Computed values

Calculations on interstitial H in zinc-blende GaP (space group F-43m) (in its lowest form at each charge) with HSE06 (remark: it may have changed its form; not checked against measurements) yield an ε(+1/-1) − E_VBM at -2% (001) biaxial strain, lowest-energy orientation of 1.182 eV. With HSE06, we obtain for a vacancy of N next to interstitial H in BN (space group F-43m) (in its lowest form at each charge) (remark: it may have changed its form; not checked against measurements) an ε(+1/0) − E_VBM at -2% (001) biaxial strain, lowest-energy orientation of 2.899 eV. Calculations on S at a substitutional site neighboring an interstitial F atom in diamond cubic Si (space group Fd-3m, cubic) (lowest-energy structure taken separately for each charge) with HSE06 (remark: it may have changed its form; a charge isn't stable at this strain) yield an ε(+1/0) − E_VBM at -2% (001) biaxial strain, lowest-energy orientation of 0.925 eV, an ε(+1/0) − E_VBM at +2% (001) biaxial strain, lowest-energy orientation of 0.871 eV and a Fermi level above E_V at which the stable charge state changes between +1 and 0, for the lowest-energy defect orientation at +1% strain under uniaxial stress along [110] of 1.064 eV. Calculations on B at the Si position neighboring B at the Si position in 3C-SiC (space group F-43m, cubic) (lowest-energy structure taken separately for each charge) with HSE06 (remark: the pair may not be bound; a charge isn't stable at this strain; not checked against measurements) yield an ε(-1/-2) − E_VBM at -2% (001) biaxial strain, lowest-energy orientation of 1.070 eV.